Computed values

initially clean bixbyite Y2O3(111) after adsorption of 0.5 HCl/nm², A = 1.94 nm² per surface cell by r2SCAN+rVV10 (remark: from a provisional projection) -> mean ICOHP per Cl-Y bond, added Cl with 3 Y neighbors -1.97 eV, ICOBI_avg (Cl–Y) for added Cl with 3 Cl–Y bonds 0.29